DFT results

1. CaLa2RhS4O2 (P-1): SevenNet-0 (machine-learned potential) shear modulus (Hill average) 23.38 GPa, Young's modulus (Hill average) 62.46 GPa, highest zone-centre vibration of the computed cell 414.7 cm⁻¹, Poisson's ratio (Hill average) 0.336, longitudinal speed of sound in a polycrystal 4.377 km/s, transverse speed of sound in a polycrystal 2.177 km/s
2. (10-10)-oriented Ti6In2O surface (P-3m1, trigonal), 10.2-Å-thick slab: PBEsol density of states within about 0.2 eV of the Fermi level 1.303 states/eV per atom
3. (110)-oriented Au5Cu4Ge surface (P4/mmm, tetragonal), 4.4-Å-thick slab: BEEF-vdW density of states within about 0.2 eV of the Fermi level 0.373 states/eV per atom
4. ScTa5Nb10C8 (Cm, monoclinic), two widely spaced dopants: PBEsol density of states within about 0.4 eV of the Fermi level 0.527 states/eV per atom
5. Ca2HgBr6 (C2/m, monoclinic), 2D form, 3-layer: HSE12s+SOC ionization energy 7.92 eV
6. Sc3In2Al3N8 (P3m1), neutral In vacancy (site 1 of 2), 48-atom cell, from the pure elements: HSE06 (remark: doubtful: it includes the strain energy of another functional's geometry) formation energy 6.21 eV
7. PtCu5Zn6 (Immm, orthorhombic), neutral vacancy on the Cu sublattice (site 3 of 3), 36-atom cell, μi = μi(pure element): HSE06 (remark: doubtful: it includes the strain energy of another functional's geometry) formation energy 0.56 eV
8. (110)-oriented Pb4GeTe5 surface (I4, tetragonal), 21.3-Å-thick slab: N12 (remark: doubtful: it includes the strain energy of another functional's geometry) surface energy 0.16 J/m2
9. TaIrSi (Pnma), Sb substituting for Si, 1 in 8: vdW-DF-C09 (remark: doubtful: it includes the strain energy of another functional's geometry) substitution energy 3.18 eV
10. (11-20)-oriented FrCrSe2 surface (R3m, rhombohedral), 5.8-Å-thick slab: revTPSS work function 3.04 eV
11. Cd2Zn4S5Se (Pm, monoclinic), Bi on the Cd site (next to 4 S), 1-in-4 replacement: PBEsol (remark: doubtful) net spin moment of the cell 0.185 μB, largest spin moment on one atom 0.046 μB
12. Ga6AsSb5 (R3, rhombohedral), Si on the Ga site (site 4 of 4), 1-in-12 replacement: vdW-DF2 calculated gap between filled and empty levels 0.000 eV
13. Ta2WN3 (P-6m2, hexagonal): PBEsol (remark: without LO-TO splitting) highest zone-center phonon frequency 587 cm-1
14. V2MnBr6 (C2/m, monoclinic): r2SCAN (remark: not the ground state) largest spin moment on one atom 4.524 μB
15. Ti2ZnN MAX phase, Ir on the Zn site, 1-in-8 replacement: SOGGA density of states within about 0.4 eV of the Fermi level 0.600 states/eV per atom
16. (001)-oriented AuSb surface (Pnma, orthorhombic), 11.2-Å-thick slab: r2SCAN (remark: doubtful) density of states within about 0.4 eV of the Fermi level 0.482 states/eV per atom
17. (100)-oriented cobalt phosphoselenide surface (P21/c, monoclinic), 16.6-Å-thick slab: r2SCAN calculated band gap 0.41 eV
18. LiLa3Ti4O12 (Cm, monoclinic), neutral vacancy on the O sublattice (site 8 of 8), 40-atom cell, μi = μi(pure element): PBEsol formation energy 6.32 eV
19. (010)-oriented Cd2HgTe3 surface (Imm2, orthorhombic), 6.9-Å-thick slab: HSE06 mean distance to the nearest neighbour 2.794 Å, distance between the film's outermost nuclei 5.012 Å, shortest distance between two atoms 2.786 Å
20. OsGe (P213): TM volume 14.4 Å³/atom
21. CsNiBr3 (P63/mmc), neutral Ni vacancy, 30-atom cell, from the pure elements: r2SCAN formation energy 3.18 eV
22. Nb5Au (Cmmm, orthorhombic): HSEsol calculated band gap 0.00 eV
23. (010)-oriented LaY2Ni4Zn2 surface (C2/m, monoclinic), 8.2-Å-thick slab: PBEsol surface energy 1.51 J/m2
24. Sc2SbBi (P63/mmc, hexagonal), Ti on the Sc site, 1-in-16 replacement: HSE06 (remark: doubtful: a missing or small moment may come from starting with too little spin, or none) density of states within about 0.4 eV of the Fermi level 0.251 states/eV per atom